Bi1 Hf2 Sb1 Ti2 [I4mm] / HSE06 (remark: without LO-TO splitting) / highest-frequency Γ mode without LO–TO splitting: 301 1/cm
Pb3SnS3Te [Amm2] / PET-OMAD-S (machine-learned potential) (remark: without LO-TO splitting) / highest-frequency Γ mode without LO–TO splitting: 207 1/cm